Calculated properties

compound & case & theory & remark & relative energy (perovskite = 0) [meV per formula unit] \\
\hline
SmAlO₃ ilmenite & stress-free & HSE06 on r2SCAN+rVV10 geometries & not checked against measurements; the ilmenite-type cell's phonons weren't tested & 1143.2 \\